bare W(110), surface W atom (bonded to 10 W, and to N of the adsorbate; level with the adsorbate-free surface's top heavy atom; one of 2 alike) beside reacted NH2 (split into NH (on W) and H (on W)), coverage 0.88 per nm² | r2SCAN on r2SCAN+rVV10 geometries (remark: other products may be lower) | Bader atomic charge q(W) in the electronic ground state 0.32 e | final-state Bader charge of W, including the core-hole charge -0.25 e | spread of the W 4f7/2 initial-state shifts across like atoms (highest minus lowest) 0.17 eV